Calculated properties

orthorhombic Ba4(CN2)N2 [Pnma, #62] by r²SCAN shifted to the HSE06 gap -> refractive index at 589 nm (along a) 2.77, refractive index at 589 nm (along b) 2.65, refractive index at 589 nm (along c) 2.58
triclinic In2F3 [P-1, #2] by r²SCAN shifted to the HSE06 gap -> refractive index at 589 nm (at 40° from b) 1.71, refractive index at 589 nm (at 32° from a) 1.69, refractive index at 589 nm (at 27° from c) 1.91
trigonal NbVCl6 [P-31m, #162] by r²SCAN+U+rVV10 shifted to the HSE06 gap -> refractive index at 589 nm (across c) 2.00, refractive index at 589 nm (along c) 2.63
rhombohedral BiMgO3 [R3, #146] by r²SCAN shifted to the HSE06 gap -> refractive index at 589 nm (across c) 2.40, refractive index at 589 nm (along c) 2.36
rhombohedral Rb2K2ZnBi2 [R-3m, #166] by r²SCAN+rVV10 shifted to the HSE06 gap -> refractive index at 589 nm (across c) 2.64, refractive index at 589 nm (along c) 4.29
MgZrMoO6 [P42nm] by r²SCAN shifted to the HSE06 gap -> refractive index at 589 nm (across c) 2.43, refractive index at 589 nm (along c) 2.50
W2Te3Se [P-6m2] by r²SCAN+rVV10 shifted to the HSE06 gap -> refractive index at 589 nm (across c) 4.58, refractive index at 589 nm (along c) 3.75
monoclinic TlV4O8 [Cm, #8] by r²SCAN+U shifted to the HSE06 gap -> refractive index at 589 nm (at 21° from c) 2.44, refractive index at 589 nm (along b) 2.41, refractive index at 589 nm (at 24° from a) 2.68
monoclinic Tl3PuS3 [P21/m, #11] by r²SCAN+rVV10 shifted to the HSE06 gap -> refractive index at 589 nm (at 22° from a) 2.83, refractive index at 589 nm (along b) 2.93, refractive index at 589 nm (at 29° from c) 2.94
monoclinic Sr(NH3)2I2 [C2/m, #12] by r²SCAN+rVV10 shifted to the HSE06 gap -> refractive index at 589 nm (at 47° from c) 1.67, refractive index at 589 nm (along b) 1.74, refractive index at 589 nm (at 38° from a) 1.77
PbYbBr4 [P2/m] by r²SCAN+rVV10 shifted to the HSE06 gap -> refractive index at 589 nm (nearly perpendicular to the bc plane) 1.98, refractive index at 589 nm (along b) 2.15, refractive index at 589 nm (at 5° from c) 2.22
trigonal NiU2O6 [P321, #150] by r²SCAN+U shifted to the HSE06 gap -> refractive index at 589 nm (across c) 2.23, refractive index at 589 nm (along c) 2.24
TlAuBr2 [C2/m] by r²SCAN+rVV10 shifted to the HSE06 gap -> refractive index at 589 nm (at 36° from c) 2.31, refractive index at 589 nm (along b) 2.31, refractive index at 589 nm (at 53° from a) 2.53
tetragonal Tl4SnS3 [P4/ncc, #130] by r²SCAN+rVV10 shifted to the HSE06 gap -> refractive index at 589 nm (across c) 4.33, refractive index at 589 nm (along c) 3.96
tetragonal K4CoO4 [P42/nmc, #137] by r²SCAN+U shifted to the HSE06 gap -> refractive index at 589 nm (across c) 1.86, refractive index at 589 nm (along c) 1.88
triclinic Na5H29I2O24 [P-1, #2] by r²SCAN+rVV10 shifted to the HSE06 gap -> refractive index at 589 nm (at 41° from b) 1.54, refractive index at 589 nm (at 50° from a) 1.55, refractive index at 589 nm (at 19° from c) 1.58
CsRbGeO3 [C2/m] by r²SCAN shifted to the HSE06 gap -> refractive index at 589 nm (along b) 1.65, refractive index at 589 nm (at 49° from c) 1.70, refractive index at 589 nm (at 11° from a) 1.71
orthorhombic CeRhSi [Pnma, #62] by r²SCAN shifted to the HSE06 gap -> refractive index at 589 nm (along a) 3.05, refractive index at 589 nm (along b) 4.12, refractive index at 589 nm (along c) 3.62
MnCr2F8 [I-42m] by r²SCAN+U shifted to the HSE06 gap -> refractive index at 589 nm (across c) 1.66, refractive index at 589 nm (along c) 1.65
PmTeCl [P4/nmm] by r²SCAN+rVV10 shifted to the HSE06 gap -> refractive index at 589 nm (across c) 3.24, refractive index at 589 nm (along c) 2.94
C14H40Si6 [P-1] by r²SCAN+rVV10 shifted to the HSE06 gap -> refractive index at 589 nm (at 31° from a) 1.66, refractive index at 589 nm (at 35° from c) 1.67, refractive index at 589 nm (at 56° from c) 1.67
monoclinic RaEuF5 [C2/c, #15] by r²SCAN shifted to the HSE06 gap -> refractive index at 589 nm (at 41° from a) 1.51, refractive index at 589 nm (at 44° from c) 1.52, refractive index at 589 nm (along b) 1.53
orthorhombic SrYAgTe2S [Cmcm, #63] by r²SCAN+rVV10 shifted to the HSE06 gap -> refractive index at 589 nm (along a) 3.28, refractive index at 589 nm (along b) 3.18, refractive index at 589 nm (along c) 2.94
tetragonal Sr5B4TeO14 [P4/mnc, #128] by r²SCAN shifted to the HSE06 gap -> refractive index at 589 nm (across c) 1.74, refractive index at 589 nm (along c) 1.78
monoclinic Ca3MgNp2N6 [C2/m, #12] by r²SCAN shifted to the HSE06 gap -> refractive index at 589 nm (at 12° from c) 2.61, refractive index at 589 nm (along b) 2.79, refractive index at 589 nm (at 28° from a) 2.95
monoclinic Rb2TiCl4F2 [C2/m, #12] by r²SCAN+rVV10 shifted to the HSE06 gap -> refractive index at 589 nm (at 9° from a) 1.67, refractive index at 589 nm (along b) 1.84, refractive index at 589 nm (nearly perpendicular to the ab plane) 1.85
orthorhombic Ba2TaO5 [Pnma, #62] by r²SCAN shifted to the HSE06 gap -> refractive index at 589 nm (along a) 2.06, refractive index at 589 nm (along b) 2.49, refractive index at 589 nm (along c) 2.66
GeSb4Se7 [P-3m1] by r²SCAN shifted to the HSE06 gap + spin-orbit coupling -> refractive index at 589 nm (across c) 5.38, refractive index at 589 nm (along c) 6.27
C11H9NO4 [P-1] by r²SCAN+rVV10 shifted to the HSE06 gap -> refractive index at 589 nm (at 48° from c) 1.58, refractive index at 589 nm (along b) 2.03, refractive index at 589 nm (at 36° from a) 2.08
Li2PbSiSe3S [Cm] by r²SCAN shifted to the HSE06 gap + spin-orbit coupling -> refractive index at 589 nm (at 65° from a) 3.00, refractive index at 589 nm (at 24° from c) 3.30, refractive index at 589 nm (along b) 3.43
monoclinic InZrF5 [P21/c, #14] by r²SCAN shifted to the HSE06 gap -> refractive index at 589 nm (nearly perpendicular to the bc plane) 1.81, refractive index at 589 nm (along b) 1.88, refractive index at 589 nm (at 5° from c) 1.89
trigonal TlGaAl2Cl8 [P-3m1, #164] by r²SCAN+rVV10 shifted to the HSE06 gap -> refractive index at 589 nm (across c) 1.68, refractive index at 589 nm (along c) 1.74